HSE06+D3(BJ) gives a nanosheet of Se2 Sn1 Zn1 (space group P63mc) (2 ML) a calculated Eg of 1.09 eV.